With DFT (LDA), we obtain for WMo2CrN4 [P-3m1] a length of lattice vector a of 2.798 Å and a cell length c of 10.96 Å.